{"compound": "CrMoO6", "system": "sheet, -0.5% biaxial strain in its plane", "method": "GGA-PBEsol", "remark": "doubtful", "ionization potential [eV]": 8.59}
{"compound": "ordered W0.5Mo0.5Se2", "system": "two-dimensional (2D) nanosheet, in-plane ε_xx = ε_yy = +1.6%", "method": "HSE06@PBE", "ionization potential [eV]": 5.42}
{"compound": "BiSbTe3", "system": "two-dimensional (2D) nanosheet, in-plane ε_xx = ε_yy = -1.5%", "method": "r2SCAN+D4", "remark": "doubtful", "ionization potential [eV]": 5.13}
{"compound": "GeSnSSe3", "system": "sheet, on the lattice of TiSnSSe3", "method": "HSEsol", "remark": "doubtful: the step to a band edge, which was taken from another method's bands, may not hold here", "ionization potential [eV]": 5.98}
{"compound": "MgZnPI", "system": "two-dimensional (2D) nanosheet, uniaxial ΔL/L_0 = +3% along the in-plane direction orthogonal to a shortest lattice vector", "method": "PW91", "remark": "doubtful", "ionization potential [eV]": 3.12}
{"compound": "VReS4", "system": "two-dimensional (2D) nanosheet", "method": "LDA", "ionization potential [eV]": 5.93}
{"compound": "GeBiInTe4", "system": "two-dimensional (2D) nanosheet", "method": "GGA-PBE", "remark": "doubtful", "ionization potential [eV]": 4.94}
{"compound": "ZnO", "system": "two-dimensional (2D) nanosheet, in-plane ε_xx = ε_yy = +0.75%", "method": "GGA-PBEsol", "ionization potential [eV]": 4.32}